Computed values

Calculations on BuOH adsorbed on α-cristobalite SiO2(101) with 4.9 single silanols per nm² (coverage 0.61 per nm², intact) with r2SCAN+rVV10 yield a shortest donor-H-to-acceptor distance in O-H···O hydrogen bonds from the surface of 1.73 Å, a largest change in O–H bond distance upon adsorption of 0.017 Å and a largest change in C–O bond distance upon adsorption of 0.015 Å.